We ran r2SCAN on the (170) face of BaPtSn2 (Cmcm, No. 63) and found that its work function φ is 2.8 eV.

We ran r2SCAN on the (110) face of Sc3IrO (Cmcm, No. 63) and found that its work function φ is 3.3 eV.

When the (150) face of CuBe2P2N5 (C2221, No. 20) is calculated with r2SCAN, the surface energy is 1.6 J m⁻².

We ran the study of doping limits (r²SCAN, against HSE06's band edges) on orthorhombic perovskite KHgF3 and found that its p-type pinning energy relative to the VBM is 0.03 eV.